Computed values

[HSE06 hybrid DFT] Ca-Ru-Zn compound CaRuZn2 (space group No. 123): elastic constant C13 = 57.21 GPa, elastic constant C33 = 102.2 GPa, elastic constant C44 = 54.06 GPa, Poisson's ratio (Voigt–Reuss–Hill average) = 0.267
[DFT (PBEsol)] InGa5P4As2 (space group P3m1): elastic constant C13 = 37.33 GPa, elastic constant C33 = 157.0 GPa, elastic constant C44 = 38.52 GPa, Poisson's ratio (Voigt–Reuss–Hill average) = 0.253, Vickers hardness (empirical model) = 6.690 GPa, longitudinal sound velocity vl (polycrystalline) = 5.349 km/s
[DFT (PBEsol)] Ta-Fe-Mn compound Ta2Fe3Mn (space group No. 166) (remark: doubtful): elastic constant C13 = 137.6 GPa, elastic constant C33 = 356.8 GPa, elastic constant C44 = 112.4 GPa, maximum atom-resolved spin moment = 0.710 μB, Poisson's ratio (Voigt–Reuss–Hill average) = 0.284, longitudinal sound velocity vl (polycrystalline) = 5.486 km/s
[SG4] La-Hf-Ir compound LaHfIr2 (space group No. 123): elastic constant C13 = 131.3 GPa, elastic constant C33 = 273.9 GPa, elastic constant C44 = 42.67 GPa, isotropically averaged Drude plasma energy = 5.099 eV, ab-plane unscreened plasma frequency = 5.170 eV, unscreened plasma frequency along c = 4.956 eV
[DFT (PBEsol)] CsIrSe2 (cesium iridium selenide) (space group No. 194): elastic constant C13 = 36.73 GPa, elastic constant C33 = 77.09 GPa, elastic constant C44 = 31.60 GPa, Poisson's ratio (Voigt–Reuss–Hill average) = 0.266, longitudinal sound velocity vl (polycrystalline) = 3.666 km/s, polycrystalline shear wave velocity = 2.069 km/s
[DFT (PBEsol)] Co-Al-Ni compound Co3AlNi2 (space group No. 156): elastic constant C13 = 115.4 GPa, elastic constant C33 = 403.8 GPa, elastic constant C44 = 89.52 GPa, maximum atom-resolved spin moment = 1.680 μB, Poisson's ratio (Voigt–Reuss–Hill average) = 0.296, longitudinal sound velocity vl (polycrystalline) = 6.357 km/s
[DFT (PBEsol)] KYIn2Br6 (potassium yttrium indium bromide) (space group No. 146): elastic constant C13 = 10.86 GPa, elastic constant C33 = 11.49 GPa, elastic constant C44 = 5.04 GPa, Poisson's ratio (Voigt–Reuss–Hill average) = 0.394, longitudinal sound velocity vl (polycrystalline) = 2.143 km/s, polycrystalline shear wave velocity = 0.896 km/s
[DFT (PBEsol)] SrMgS2 (space group P4/mmm): elastic constant C13 = 24.48 GPa, elastic constant C33 = 136.0 GPa, elastic constant C44 = 30.46 GPa, Poisson's ratio (Voigt–Reuss–Hill average) = 0.238, longitudinal sound velocity vl (polycrystalline) = 5.930 km/s, polycrystalline shear wave velocity = 3.476 km/s